[rev-vdW-DF2] β-Si3N4(0001) with 6.0 NH2 and 6.0 NH per nm², band of the N-H stretch of hydrogen-bonded NH2 bonded to Si (the lower in wavenumber of 2 such; one mode per cell) at the reacting site before the step N-H* + N-Hf(NH2)3* → (N)2Hf(NH2)2* + NH3 (earlier: HfCl4 binds at N-H and loses Cl as HCl, then NH3 replaces the grafted group's Cl with NH2, releasing HCl (three times)), 1.5 nm² cell (remark: not checked against measurements): infrared intensity (per cell, field normal to the surface) = 100 km/mol
[rev-vdW-DF2] low-cristobalite SiO2(101) (single-silanol coverage: 4.9 nm⁻²), band of the bend of OH bonded to Si (mixed with the rock of CH3 bonded to Si; Si-O stretch of OH bonded to Si; 2 modes per cell) at the reacting site after the step O-H* + SiMe3(NMe2) → O-SiMe3* + HNMe2, simulation cell of 1.6 nm² (remark: not checked against measurements; the product may have lower forms): infrared intensity (per cell, field normal to the surface) = 220 km/mol
[PBEsol] amorphous InGaZnO4 surface with 6.9 OH groups per nm², band of the O-H stretch of weakly hydrogen-bonded OH bonded to Ga and In (one mode per cell) at the reacting site before the step O-Si(SiCl3)Cl2* + H2O → O-Si(SiCl3)Cl(OH)* + HCl (earlier: Si2Cl6 binds at O-H and loses Cl as HCl; SiCl3 = trichlorosilyl), simulation cell of 1.2 nm² (remark: not checked against measurements; one small patch, and a learned potential made the glass; rough, from few k-points): infrared intensity (per cell, summed over both in-plane directions) = 470 km/mol
[r²SCAN+rVV10] otherwise Cl-covered Si(001)-2×1, band of the bend of SiH bonded to two Cl and Si (the higher in wavenumber of 2 such; one mode per cell) at the reacting site after the step SiHCl3(g) → SiHCl2* + Cl* (at the two atoms of one dimer (bare Si and bare Si)), 2.4 nm² cell (remark: not checked against measurements; the product may have lower forms): infrared intensity (per cell, field normal to the surface) = 2.1 km/mol
[PBEsol] clean Mo(110), band of the bend of CH bonded to two C and two Mo (mixed with the bend of CH bonded to two C and Mo; C-C stretch of CH bonded to two C and Mo; the 4th highest in wavenumber of 7 such; 2 modes per cell) at the reacting site before the step C5H5* → C5H4* + H* (earlier: Cp is adsorbed alone), simulation cell of 1.1 nm² (remark: not checked against measurements): infrared intensity (per cell, field normal to the surface) = 1.2 km/mol
[rev-vdW-DF2] uncovered AlN(10-10), band of the antisymmetric Al-N stretch of N bonded to three Al and Hf (mixed with the Hf-N stretch of N bonded to three Al and Hf; the highest in wavenumber of 3 such; one mode per cell) at the reacting site after the step Hf(NMe2)4 → Hf(NMe2)3* + NMe2*, simulation cell of 0.9 nm² (remark: not checked against measurements; the product may have lower forms): infrared intensity (per cell, field normal to the surface) = 41 km/mol
[r²SCAN+rVV10] hydroxylated monoclinic HfO2(-111), with 2.3 terminal OH and 2.3 bridging OH per nm², band of the bend of OH bonded to Hf (one mode per cell) at the reacting site before the step O-H* + TaCl5 → O-TaCl4* + HCl, 1.3 nm² cell (remark: not checked against measurements): infrared intensity (per cell, field normal to the surface) = 23 km/mol
[r²SCAN+rVV10] OH-terminated α-Al2O3(0001) with 15.3 bridging OH nm⁻², band of the bend of OH bonded to two Al (the 3rd highest in wavenumber of 4 such; one mode per cell) at the reacting site after the step O-H* + Si(nPr)Cl3 → O-Si(nPr)Cl2* + HCl, simulation cell of 1.4 nm² (remark: not checked against measurements; the product may have lower forms): infrared intensity (per cell, field normal to the surface) = 0.1 km/mol
[rev-vdW-DF2] Ge(100)-(2×1), with one SH and one H on each dimer, and every SH on the same side of the row, band of the torsion of SH bonded to Ge (one mode per cell), 1.3 nm² cell (remark: not checked against measurements): infrared intensity (per cell, field normal to the surface) = 0.0 km/mol
[PBEsol] hydroxylated hexagonal La2O3(0001), with 10.0 OH per nm², band of the O-H stretch of weakly hydrogen-bonded OH bonded to two La (mixed with the O-H stretch of OH bonded to three La; one mode per cell), 1.2 nm² cell (remark: not checked against measurements; one of several forms of this termination): infrared intensity (per cell, field normal to the surface) = 0.1 km/mol